Simulation summary

| Compound | Space group | Theory | Cell volume per atom [A^3/atom] |
|---|---|---|---|
| In₇P₅As₂ | I-4m2 | r²SCAN | 26.5 |